First-principles data

K4Na4Si3GeAs8 [C2]
functional: PBE
energy of mixing from KNaGeAs2 and KNaSiAs2 in the Ima2 structure: 0.532 meV/atom